Simulation summary

compound	space group	case	method	remark	specific surface energy [J m⁻²]
Ti₂V₄W₃	P3̄m1	(101̄1)-oriented surface, 10.2 Å thick layer	DFT (r2SCAN)	doubtful: the cells may be in different spin or electronic states, so their differences needn't come from the stated change	2.5
CaCu₄Zn₂	I4/mmm	(101)-oriented surface, 7.8 Å thick layer	r2SCAN+D4	-	1.6
NdRuAsO	P4/nmm	(100)-oriented surface, 4.0 Å thick layer	DFT-PBEsol	-	1.4
YMoN₃	P2₁/m	(110)-oriented surface, 8.9 Å thick layer	DFT (r2SCAN)	-	0.9
CsRbBr₂F₂	I4mm	(100)-oriented surface, 4.2 Å thick layer	DFT-PBEsol	-	0.2
PtPdTe2Se2	Pc	(010) surface, 19.6 Å film	LAK	doubtful: it includes the strain energy of another functional's geometry	-0.1
CdHg₃ZnTe₅	Imm2	(100)-oriented surface, 9.1 Å thick layer	DFT-PBEsol	-	0.2
Ta3W	R-3m	(0001) surface, 3.8 Å film	DFT (r2SCAN)	-	3.1
MnFe₂PdNi₂	P4/mmm	(110)-oriented surface, 7.4 Å thick layer	BEEF-vdW	doubtful: it includes the strain energy of another functional's geometry	1.8
Zr₂VSi₂	P4/mbm	(100)-oriented surface, 6.6 Å thick layer	DFT (r2SCAN)	-	2.2
HfB	Cmcm	(001)-oriented surface, 8.0 Å thick layer	DFT (r2SCAN)	-	2.8
LaCu₂F₆	C2/m	(010)-oriented surface, 4.1 Å thick layer	SevenNet-l3i5 (machine-learned potential)	-	0.3